Computed values

InGaCrAlO$_6$ (R3) by OFR2 -> hole effective mass (harmonic mean over directions) 3.938 m_0, maximum local spin moment 2.794 Bohr magnetons, energy of mixing ΔE$_{mix}$ (reference states: In$_2$CrAlO$_6$ and Ga$_2$CrAlO$_6$, both in space group R3) 15.77 meV atom⁻¹
Pb$_6$Te$_3$Se$_2$S (Pmm2) by rev-vdW-DF2 (remark: doubtful: the gap is so narrow that the bands may be inverted) -> hole effective mass (harmonic mean over directions) 0.111 m_0